DFT results

Formula, Symmetry, Theory, Calculated smallest direct gap [eV]
WN2, P-6m2, HSEsol, 1.971